Computed values

r2SCAN molecular dynamics predicts that one impact of a neutral 25 eV Ar atom on monolayer of WS2 (incident along the normal, aimed at a point 0.1 Å from the highest W atom, on a line that passes 1.77 Å from S at the top and 1.80 Å from S at the top, slab at 0 K, depths below the host's highest atom, negative above it) (remark: one trajectory, not a mean) has a ΔPE at 1.2 fs of -0.02 eV, a ΔPE at 7.1 fs of 0.16 eV, a ΔPE at 13.1 fs of 1.37 eV, a ΔPE at 19.4 fs of 5.94 eV, a ΔPE at 27.1 fs of 13.82 eV and a ΔPE at 38.6 fs of 18.37 eV. PBEsol predicts that the band of the antisymmetric Si-N stretch of NH2 bonded to two Si (one mode per cell) at the reacting site after the step N-H* + MoF6 → N-MoF5* + HF on β-Si3N4(0001) with surface densities of 6.0 nm⁻² for NH2 and 6.0 nm⁻² for NH (cell area 1.5 nm²) (remark: not checked against measurements; other bonds also changed, which the equation doesn't show; the product may have lower forms; less sure, as it couples to atoms that were held; rough, from few k-points) has an infrared band strength per cell, summed over the two in-plane axes of 200 km/mol. r2SCAN gives a Zn atom (bonded to 4 O; 3.68 Å from the defect) at an O vacancy holding two H (charge 0; as two H on metals; the missing O was bonded to 2 In and 1 Zn; nearest metals Zn at 1.8 Å, In at 1.9 Å, In at 2.4 Å, In at 3.1 Å and Zn at 3.6 Å) in amorphous In-Zn-O with In:Zn = 1:2 (remark: such values missed their lab check; a learned potential made the glass) a ⁶⁷Zn NMR quadrupolar coupling parameter C_Q of 19.1 MHz and an EFG tensor asymmetry of 0.17. CCSD(T)//ωB97X-D3(BJ) predicts that the gas-phase dissociative ionization e⁻ + La(iPrCp) → La + iPrCp⁺ (rearranged) + 2 e⁻ (remark: not checked against measurements; a ground state's spin is unsure; spin-contaminated; an atom's spin-orbit lowering may be too small) has a thermochemical threshold Eth(0 K) of 11.19 eV. PBEsol gives the band of the Si-O stretch of OH bonded to Si (mixed with the bend of OH bonded to Si; motion of the slab's own bonds; 10 modes per cell) at the reacting site before the step O-H* + HfCp2Cl2 → O-Hf(C5H5)2Cl* + HCl on hydroxylated α-cristobalite SiO2(101) (single silanols, 4.9 OH/nm²) (cell area 1.6 nm²) a mean length of the bonds involved in the stretch of 1.642 Å. r2SCAN predicts that O vacancy with 2 added H atoms near the amorphous La2O3/amorphous SiO2 interface (within non-crystalline La2O3, 0.5 Å from interface no. 1) (remark: one site in one model; a nearby site is lower; a lower state of another sort isn't counted; includes a wider rearrangement of the stack; a lower structure may be missing; not checked against measurements) has a binding energy of 2 H relative to free atoms (positive = bound), in charge state +2 before and after of 5.95 eV and a binding energy against dissociation into 2 free H atoms (positive = bound), at EF = EV + Eg/2 of amorphous La2O3 of 5.95 eV. r2SCAN ΔSCF on r2SCAN+rVV10 geometries predicts that a surface Hf atom (bonded to 7 O; 1.8 Å below the adsorbate-free surface's top heavy atom) beside intact adsorbed NbCl5 on surface-hydroxylated m-HfO2(-111) (2.3 OH_t and 2.3 OH_br per nm²) (surface coverage 0.76 nm⁻²) (remark: its lab check passed, but had no case like this; its calibration, in a metal, may not carry over; a bond of the surface opens; less sure for a transition metal in a compound) has a Hf 4f7/2 binding energy (referenced to the vacuum level of the adsorbate-free surface, calibrated to one measured line) of 21.49 eV. r2SCAN + one-dimensional multiphonon theory with HSE06 coupling gives the platinum-sulfur pair (Pt_Si–S_Si) in diamond cubic Si (M_tot = 1 μ_B at q = -1, M_tot = 0 μ_B at q = -2, metastable state at q = -1) (remark: it has rearranged away from the named sites; one charge is never the lowest (negative U); from an extrapolated curve; other routes probably dominate; such values missed their lab check badly, and real capture can be far faster) a σn (direct multiphonon, 300 K, q = -1) of 1e-20 cm² and a hole-capture cross section of the -2 charge state at room temperature, direct multiphonon process of 2e-15 cm². r2SCAN predicts that interstitial oxygen near the interfaces of SiO2 with the two polar faces of 4H-SiC (model 3) (0.7 Å into the amorphous SiO2 from interface 1, the Si face, (0001), of 4H-SiC against SiO2, bonded to 1 C + 1 Si at charge +2, bonded to 2 Si at charge -2) (remark: one site in one model; one charge is only metastable; a charge may be bound only by the small cell; the same calculation in HSE06 missed its lab check) has a 0/-1 trap level above the valence band edge of 4H-SiC of 3.03 eV and a -1/-2 trap level above the valence band edge of 4H-SiC of 3.24 eV. optB88-vdW//rev-vdW-DF2 gives the reaction CH3CH2OH* → CH3CHOH* + H* on Ru(0001) precovered with 5.9 Cl per nm² (1.02 nm² cell) (remark: not checked against measurements) a reaction energy E_rxn, non-interacting separate adsorbates of 0.40 eV. HSE06 on r2SCAN geometries predicts that a Ga atom (bonded to 4 O; 3.28 Å from the defect) at an O vacancy (charge +2; the missing O was bonded to 2 Ga and 1 Zn; nearest metals Zn at 2.4 Å, Ga at 2.5 Å, Ga at 2.8 Å, Ga at 2.9 Å and Zn at 3.3 Å) in amorphous Ga-Zn-O with Ga:Zn = 2:1 (remark: such values missed their lab check; a learned potential made the glass; the sign means little, as η is near 1) has a ⁷¹Ga quadrupolar coupling constant C_Q of -15.8 MHz. r2SCAN gives Cd-doped InSb (F-43m, 4.5×10²⁰ cm⁻³, 3.12% of In sites substituted) (ordered neutral dopants, r2SCAN+rVV10 lattice parameters of the pristine host, spin-orbit coupling neglected) (remark: the same calculation in HSE06 missed its lab check) an optical band gap widening of 0.405 eV, a hole Drude effective mass of 0.377 m_0 and a bare free-carrier plasmon energy of 1.28 eV. rev-vdW-DF2//r2SCAN+rVV10 predicts that the reaction O-H* + Zr(OtBu)4 → O-Zr(OtBu)3* + tBuOH (first ligand exchange) on hydroxylated m-ZrO2(-111) (4.5 bridging OH nm⁻²) (1.33 nm² supercell) (remark: r2SCAN+rVV10 missed its lab check on barriers; the path ends above the lowest product, and the step's own rise may be far lower) has an overall barrier Eb (biggest climb from any state to a downstream state, up to and including desorption) of 1.53 eV. PBEsol predicts that the band of the bend of CH bonded to two C and Ir (mixed with the skeletal bend at CH bonded to two C and Ir; the 6th highest in wavenumber of 6 such; one mode per cell) at the reacting site after the step Pt(MeCp)Me3 → Pt(MeCp)Me2* + Me* on bare Ir(111) (1.0 nm² cell) (remark: not checked against measurements; other bonds also changed, which the equation doesn't show; the product may have lower forms) has an out-of-plane IR intensity per cell of 0.6 km/mol. G0W0@ωB97X-D3(BJ)//ωB97X-D3(BJ) gives gaseous SiI(OMe)3 (name: iodotrimethoxysilane) an ionization energy of occupied level 1, counted from the highest, degenerate levels grouped of 9.8 eV, an ionization energy of occupied level 2, counted from the highest, degenerate levels grouped of 10.8 eV, an ionization energy of occupied level 3, counted from the highest, degenerate levels grouped of 11.5 eV, an ionization energy of occupied level 4, counted from the highest, degenerate levels grouped of 11.9 eV, an ionization energy of occupied level 5, counted from the highest, degenerate levels grouped of 12.2 eV and an ionization energy of occupied level 6, counted from the highest, degenerate levels grouped of 13.4 eV. HSE06 on r2SCAN geometries gives a Zn atom (bonded to 4 O at 1.94 to 2.05 Å) (the higher in coupling of 2 such) in amorphous In-Zn-O with In:Zn = 1:5 (quenched, defect-free, sample ID 3) (remark: such values missed their lab check; a learned potential made the glass) a ⁶⁷Zn NMR quadrupolar coupling parameter C_Q of 17.1 MHz.